Computed values

We ran r²SCAN on an As dangling bond (backed by two Ga and one As) with added H near the interface of Al2O3 on As-terminated GaAs(001) (1.2 Å into GaAs from its As-terminated (001) underside, which forms interface 2 with Al₂O₃) (remark: one site in one model; shallow levels aren't counted; a lower structure may be missing) and found that its stable charge across the gap of GaAs is 0.00 e.